[PBEsol] NiPdAuZn in Pmmm, no. 47: longitudinal sound velocity vl (polycrystalline) = 4.426 km/s, transverse elastic wave velocity in the polycrystal = 2.087 km/s, Debye characteristic temperature from elastic data = 292.0 K
[PBEsol] Mg2SnSiAs4 in I-4, no. 82: longitudinal sound velocity vl (polycrystalline) = 4.683 km/s, transverse elastic wave velocity in the polycrystal = 2.442 km/s, Debye characteristic temperature from elastic data = 276.6 K
[PBEsol] TaMoRhCo in Fmmm, no. 69: longitudinal sound velocity vl (polycrystalline) = 5.445 km/s, transverse elastic wave velocity in the polycrystal = 2.607 km/s, Debye characteristic temperature from elastic data = 362.3 K
[EAM (force field)] ZrTiMoPd in F-43m: longitudinal sound velocity vl (polycrystalline) = 5.197 km/s, transverse elastic wave velocity in the polycrystal = 2.209 km/s, Debye characteristic temperature from elastic data = 283.4 K
[PBEsol] Sr2AgBi in Fm-3m: longitudinal sound velocity vl (polycrystalline) = 3.158 km/s, transverse elastic wave velocity in the polycrystal = 1.851 km/s, Debye characteristic temperature from elastic data = 194.5 K
[PBEsol] Ru2Co3 in Immm, no. 71: longitudinal sound velocity vl (polycrystalline) = 6.375 km/s, transverse elastic wave velocity in the polycrystal = 3.556 km/s, Debye characteristic temperature from elastic data = 519.7 K
[PET-OMat-S+D3(BJ) (machine-learned potential)] SrCaGe in F-43m: longitudinal sound velocity vl (polycrystalline) = 4.171 km/s, transverse elastic wave velocity in the polycrystal = 2.435 km/s, Debye characteristic temperature from elastic data = 250.3 K
[PBEsol] MgZrSc5Sn in Amm2, no. 38: longitudinal sound velocity vl (polycrystalline) = 5.251 km/s, transverse elastic wave velocity in the polycrystal = 2.981 km/s, Debye characteristic temperature from elastic data = 350.6 K
[PBEsol] InGa4PAs4 in Imm2, no. 44: longitudinal sound velocity vl (polycrystalline) = 4.846 km/s, transverse elastic wave velocity in the polycrystal = 2.772 km/s, Debye characteristic temperature from elastic data = 321.6 K
[AM05] cubic SrSnO3 in Pm-3m, no. 221: longitudinal sound velocity vl (polycrystalline) = 6.757 km/s, transverse elastic wave velocity in the polycrystal = 4.017 km/s, Debye characteristic temperature from elastic data = 553.5 K
[PBEsol] WCo2Pt in I-4m2, no. 119: longitudinal sound velocity vl (polycrystalline) = 5.410 km/s, transverse elastic wave velocity in the polycrystal = 2.878 km/s, Debye characteristic temperature from elastic data = 411.2 K
[PBEsol] Cu21Si2Ge in Immm, no. 71: longitudinal sound velocity vl (polycrystalline) = 5.239 km/s, transverse elastic wave velocity in the polycrystal = 2.516 km/s, Debye characteristic temperature from elastic data = 373.0 K
[PBEsol] Ir2CoPt in P4mm, no. 99: longitudinal sound velocity vl (polycrystalline) = 5.229 km/s, transverse elastic wave velocity in the polycrystal = 2.966 km/s, Debye characteristic temperature from elastic data = 413.0 K
[PBEsol] Nb3WPt2Al6 in R3m: longitudinal sound velocity vl (polycrystalline) = 6.130 km/s, transverse elastic wave velocity in the polycrystal = 3.602 km/s, Debye characteristic temperature from elastic data = 479.8 K
[SG4] ZrRuIrAl in F-43m, no. 216: longitudinal sound velocity vl (polycrystalline) = 5.858 km/s, transverse elastic wave velocity in the polycrystal = 3.262 km/s, Debye characteristic temperature from elastic data = 436.0 K
[PBEsol] YScIr6B in F-43m: longitudinal sound velocity vl (polycrystalline) = 5.172 km/s, transverse elastic wave velocity in the polycrystal = 2.871 km/s, Debye characteristic temperature from elastic data = 389.9 K
[MACE-MPA-0+D3(BJ) (machine-learned potential)] ZnGa2Se4 in Fd-3m, no. 227: longitudinal sound velocity vl (polycrystalline) = 4.437 km/s, transverse elastic wave velocity in the polycrystal = 2.152 km/s, Debye characteristic temperature from elastic data = 258.6 K
[PBEsol] TaNb2WMo4 in P2/m: longitudinal sound velocity vl (polycrystalline) = 5.697 km/s, transverse elastic wave velocity in the polycrystal = 2.940 km/s, Debye characteristic temperature from elastic data = 388.1 K
[HSE06] cubic BaF2 in Fm-3m: longitudinal sound velocity vl (polycrystalline) = 4.341 km/s, transverse elastic wave velocity in the polycrystal = 2.295 km/s, Debye characteristic temperature from elastic data = 281.7 K; vs measured: longitudinal speed of sound = 4.35 km/s (fluorite, polycrystal), transverse speed of sound = 2.284 km/s (fluorite, 298 K, Hill average, pulse superposition), Debye temperature = 283 K (cubic)
[SevenNet-l3i5+D3(BJ) (machine-learned potential)] In4Al4As5PSb2 in P1: longitudinal sound velocity vl (polycrystalline) = 4.329 km/s, transverse elastic wave velocity in the polycrystal = 2.192 km/s, Debye characteristic temperature from elastic data = 245.0 K
[PBEsol] Hf4Ta4Ga3Si in P2, no. 3: longitudinal sound velocity vl (polycrystalline) = 4.873 km/s, transverse elastic wave velocity in the polycrystal = 2.872 km/s, Debye characteristic temperature from elastic data = 365.4 K
[LDA] Sr3NBi in Pm-3m: longitudinal sound velocity vl (polycrystalline) = 4.302 km/s, transverse elastic wave velocity in the polycrystal = 2.684 km/s, Debye characteristic temperature from elastic data = 294.8 K
[PBEsol] Cd4ZnHgS4Se2 in Cm: longitudinal sound velocity vl (polycrystalline) = 3.894 km/s, transverse elastic wave velocity in the polycrystal = 1.803 km/s, Debye characteristic temperature from elastic data = 206.8 K
[PBEsol] Cs4Mg2SnSi in Amm2, no. 38: longitudinal sound velocity vl (polycrystalline) = 2.359 km/s, transverse elastic wave velocity in the polycrystal = 1.245 km/s, Debye characteristic temperature from elastic data = 118.4 K